Co3O8Yb2 (space group C2)
functional: HSE
computed smallest valence-to-conduction band separation at the same k-point: 2.52 eV

CoNbNiPt (space group Pmmm)
functional: r²SCAN
remark: metallic, and in good metals electrons carry most of the heat
B/G: 2.01
v_l: 5.42 km/s
shear wave velocity: 2.97 km/s
average sound velocity: 3.31 km/s
characteristic Debye temperature Θ: 416 K
κ_ph,min: 1.1 W/(m·K)

Ba2Sb2Sn (space group Immm)
functional: r²SCAN+rVV10
incompressibility: 39 GPa

Au2Ba5Sr3 (space group Ibam)
functional: r²SCAN
μ_0M: 0.001 T
degree of spin polarisation at the Fermi energy: 0.0 %

B2CaNi7Sr2 (space group R-3m)
functional: r²SCAN
real part of the dielectric function at 633 nm: -3.8
ε_2 at 633 nm: 15

BiCZr6 (space group R-3)
functional: r²SCAN
formation enthalpy: -0.38 eV/atom

Ca2MgSn9 (space group P4/mmm)
functional: r²SCAN
Ca 3d PDOS at E_F (states/eV/Ca atom): 0.24
Sn 5s PDOS at E_F (states/eV/Sn atom): 0.045
Sn 5p PDOS at E_F (states/eV/Sn atom): 0.30

C12H10BiBr3N2 (space group P-1)
functional: r²SCAN+rVV10
bandgap pressure coefficient α_P: -150 meV/GPa
computed slope of E_g versus the natural logarithm of volume: 1.83 eV
computed volume deformation potential of the minimum direct band gap: 1.43 eV
B: 12.2 GPa